DFT results

1. α-quartz SiO2(0001) surface with a geminal silanol density of 9.7 nm⁻², ordered monolayer of the aminosilane C10H12F5NSi (O-H* + R-SiMe2(NMe2) → O-SiMe2R* + HNMe2, R = pentafluorophenyl): optB88-vdW on rev-vdW-DF2 geometries (remark: this kind of calculation missed its lab check; at one density or more, includes a rearrangement of the surface) packing density with the lowest energy per molecule (out of 1.95, 2.44 and 3.25) 1.95 molecules/nm²
2. adsorbate-free Pt(111) surface, ordered monolayer of C6H6O (R-OH → RO* + ½ H2, R = phenyl): BEEF-vdW on rev-vdW-DF2 geometries (remark: this kind of calculation missed its lab check) packing density with the lowest energy per molecule (out of 3.75, 4.28 and 5) 3.75 molecules/nm²
3. bare NiAl(110), ordered monolayer of the carboxylic acid C13H23F3O2 (R-COOH → RCOO* + ½ H2, R = 12,12,12-trifluorododecyl): r2SCAN+rVV10 on rev-vdW-DF2 geometries (remark: this kind of calculation missed its lab check) packing density with the lowest energy per molecule (out of 2.89, 3.46 and 4.33) 4.33 molecules/nm²
4. bare AlN(10-10), ordered monolayer of the amine C12H27N (R-NH2 → RNH2*, R = dodecyl): rev-vdW-DF2 (remark: this kind of calculation missed its lab check; at one density or more, protons moved, so the layer isn't quite the equation's product) packing density with the lowest energy per molecule (out of 2.59, 3.24 and 4.32) 2.59 molecules/nm²
5. bare WC(0001), ending in W, ordered monolayer of the thiol C8H18S (R-SH → RS* + ½ H2, R = octyl): rev-vdW-DF2 (remark: this kind of calculation missed its lab check) packing density with the lowest energy per molecule (out of 3.9, 4.55 and 5.47) 3.90 molecules/nm²
6. hydroxyl-terminated monoclinic HfO2(-111) (2.3 terminal + 2.3 bridging OH per nm²), ordered monolayer of the silanetriol C8H20O3Si (O-H* + R-Si(OH)3 → O-Si(OH)2R* + H2O, R = octyl): rev-vdW-DF2 (remark: this kind of calculation missed its lab check; the silanes aren't cross-linked; at one density or more, protons moved, so the layer isn't quite the equation's product; at one density or more, includes a rearrangement of the surface) packing density with the lowest energy per molecule (out of 2.29 and 4.58) 2.29 molecules/nm²
7. bare monoclinic WO3(001) substrate, ordered monolayer of the phosphonic acid C11H23O3P (R-PO(OH)2 → RPO3H* + H*, R = undec-10-enyl, H* on a surface anion): rev-vdW-DF2 (remark: this kind of calculation missed its lab check; at one density or more, protons moved, so the layer isn't quite the equation's product) packing density with the lowest energy per molecule (out of 1.84 and 3.69) 1.84 molecules/nm²
8. adsorbate-free Al(111) surface, ordered monolayer of the alcohol C18H38O (R-OH → RO* + ½ H2, R = octadecyl): rev-vdW-DF2 (remark: this kind of calculation missed its lab check) packing density with the lowest energy per molecule (out of 3.63, 4.15 and 4.84) 4.15 molecules/nm²
9. bare rutile SnO2(110), ordered monolayer of the thiol C11H25NS (R-SH → RS* + H*, R = 11-aminoundecyl, H* on a surface anion): r2SCAN+rVV10 on rev-vdW-DF2 geometries (remark: this kind of calculation missed its lab check; sensitive to the slab's thickness) packing density with the lowest energy per molecule (out of 2.33, 3.11 and 4.66) 2.33 molecules/nm²
10. bare MgO(100), ordered monolayer of the amine C18H39N (R-NH2 → RNH2*, R = octadecyl): rev-vdW-DF2 (remark: this kind of calculation missed its lab check) packing density with the lowest energy per molecule (out of 3.25, 3.79 and 4.55) 4.55 molecules/nm²
11. adsorbate-free W(110) surface, ordered monolayer of the carboxylic acid C13H23F3O2 (R-COOH → RCOO* + ½ H2, R = 12,12,12-trifluorododecyl): rev-vdW-DF2 (remark: this kind of calculation missed its lab check; at one density or more, a carboxylate has bent over, and binds through its carbon too) packing density with the lowest energy per molecule (out of 3.54, 4.04 and 4.72) 3.54 molecules/nm²
12. α-Al2O3 (surface orientation (0001), no adsorbates), ordered monolayer of the carboxylic acid C7HF5O2 (R-COOH → RCOO* + H*, R = pentafluorophenyl, H* on a surface anion): rev-vdW-DF2 (remark: this kind of calculation missed its lab check; at one density or more, a surface atom has sunk, which raises the work function, and another form may be as low) packing density with the lowest energy per molecule (out of 2.04, 2.56 and 3.41) 2.04 molecules/nm²
13. 4H-SiC (0001) bearing a single OH on each uppermost Si atom, ordered monolayer of the silanetriol C11H24O3Si (O-H* + R-Si(OH)3 → O-Si(OH)2R* + H2O, R = undec-10-enyl): optB88-vdW on rev-vdW-DF2 geometries (remark: this kind of calculation missed its lab check; on the hexagonally stacked one of this polytype's two terraces; the silanes aren't cross-linked) packing density with the lowest energy per molecule (out of 3.49, 4.07 and 4.88) 4.07 molecules/nm²
14. clean hexagonal La2O3(0001) slab, ordered monolayer of the thiol C4H10S (R-SH → RS* + H*, R = butyl, H* on a surface anion): r2SCAN+rVV10 on rev-vdW-DF2 geometries (remark: this kind of calculation missed its lab check; at one density or more, includes a rearrangement of the surface) packing density with the lowest energy per molecule (out of 2.99, 3.74 and 4.99) 3.74 molecules/nm²
15. adsorbate-free ZrN(100), ordered monolayer of the phosphonic acid C6H7O3P (R-PO(OH)2 → RPO3H* + ½ H2, R = phenyl): r2SCAN+rVV10 on rev-vdW-DF2 geometries (remark: this kind of calculation missed its lab check) packing density with the lowest energy per molecule (out of 3.18, 3.82 and 4.77) 4.77 molecules/nm²
16. bare rutile GeO2(110), ordered monolayer of the thiol C6H6S (R-SH → RS* + H*, R = phenyl, H* on a surface anion): r2SCAN+rVV10 on rev-vdW-DF2 geometries (remark: this kind of calculation missed its lab check; sensitive to the slab's thickness; at one density or more, not every molecule is bonded to the surface; at one density or more, protons moved, so the layer isn't quite the equation's product) packing density with the lowest energy per molecule (out of 2.8, 3.74 and 4.2) 2.80 molecules/nm²
17. adsorbate-free Ru(10-10) surface, ordered monolayer of the thiol C12H26S (R-SH → RS* + ½ H2, R = dodecyl): optB88-vdW on rev-vdW-DF2 geometries (remark: this kind of calculation missed its lab check) packing density with the lowest energy per molecule (out of 3.49 and 4.36) 4.36 molecules/nm²
18. bare w-ZnO(10-10), ordered monolayer of the carboxylic acid C12H25NO2 (R-COOH → RCOO* + H*, R = 11-aminoundecyl, H* on a surface anion): r2SCAN+rVV10 on rev-vdW-DF2 geometries (remark: this kind of calculation missed its lab check) packing density with the lowest energy per molecule (out of 2.98, 3.98 and 4.47) 2.98 molecules/nm²
19. bare monoclinic ZrO2(001), ordered monolayer of the phosphonic acid C18H39O3P (R-PO(OH)2 → RPO3H* + H*, R = octadecyl, H* on a surface anion): rev-vdW-DF2 (remark: this kind of calculation missed its lab check; at one density or more, includes a rearrangement of the surface; at one density or more, protons moved, so the layer isn't quite the equation's product) packing density with the lowest energy per molecule (out of 2.48 and 3.73) 2.48 molecules/nm²